DFT results

orthorhombic FeNbScB2 (Cmmm) was studied in r2SCAN, where its current spin polarization P (maximized over direction) equals 0.0 %, its largest altermagnetic band splitting equals 0.00 eV, its mean altermagnetic band splitting equals 0.000 eV and its energy by which the lowest altermagnetic ordering is favored over its best non-AM competitor equals -28.5 meV per magnetic atom.
orthorhombic MnOHCl (Pnma) was studied in r2SCAN+U+rVV10, where its current spin polarization P (maximized over direction) equals 0.0 %, its largest altermagnetic band splitting equals 0.00 eV, its mean altermagnetic band splitting equals 0.000 eV and its energy by which the lowest altermagnetic ordering is favored over its best non-AM competitor equals -2.2 meV per magnetic atom.